DFT results

At the binary-encounter-Bethe (BEB) theory on Hartree-Fock orbitals with an ωB97M-V threshold level, gaseous GaMe3(PH3) (name: trimethyl(phosphine)gallium) (remark: not checked against measurements) shows an electron-impact total ionization cross section (TICS) at 10 eV of 0.316 Å², an electron-impact total ionization cross section (TICS) at 12 eV of 1.10 Å², an electron-impact total ionization cross section (TICS) at 15 eV of 2.68 Å², an electron-impact total ionization cross section (TICS) at 20 eV of 6.85 Å², an electron-impact total ionization cross section (TICS) at 30 eV of 12.3 Å² and an electron-impact total ionization cross section (TICS) at 50 eV of 16.6 Å².
According to binary-encounter-Bethe (BEB) theory on Hartree-Fock orbitals with an ωB97M-V threshold, gaseous Zr(NMe2)(OH)3 (name: (dimethylamido)trihydroxozirconium) (remark: not checked against measurements; Hartree-Fock's electronic state may differ from DFT's) has an electron-impact total ionization cross section (TICS) at 10 eV of 0.388 Å², an electron-impact total ionization cross section (TICS) at 12 eV of 0.759 Å², an electron-impact total ionization cross section (TICS) at 15 eV of 2.00 Å², an electron-impact total ionization cross section (TICS) at 20 eV of 5.36 Å², an electron-impact total ionization cross section (TICS) at 30 eV of 10.7 Å² and an electron-impact total ionization cross section (TICS) at 50 eV of 15.4 Å².